{"formula": "EuAgTeF", "sg": "P4/nmm", "case": "+3% strain applied along the [110] axis", "xc": "mBEEF", "magnetization M [μB per atom]": 1.8}
{"formula": "Ti2Mn2Ir2GaAl", "sg": "P-4m2", "xc": "PBEsol", "elastic stiffness constant C44 [GPa]": 129.9, "Poisson's ratio (Voigt–Reuss–Hill average)": 0.294, "isotropic aggregate VP [km/s]": 5.837, "S-wave velocity of the polycrystalline material [km/s]": 3.154, "Debye temperature from elastic constants [K]": 442.8}
{"formula": "RuPdAs", "sg": "F-43m", "xc": "r2SCAN+rVV10", "formation energy [eV per atom]": -0.2}
{"formula": "CoPt12Rh3", "sg": "P4/mmm", "xc": "MACE-MPA-0 (machine-learned potential)", "elastic stiffness constant C44 [GPa]": 98.56, "Poisson's ratio (Voigt–Reuss–Hill average)": 0.357, "isotropic aggregate VP [km/s]": 4.372, "S-wave velocity of the polycrystalline material [km/s]": 2.060, "Debye temperature from elastic constants [K]": 278.8}